| Crystal | Space group | Method | Theoretical band gap [eV] |
|---|---|---|---|
| Rb2AgAuH6 | I4/mmm | LDA | 2.2 |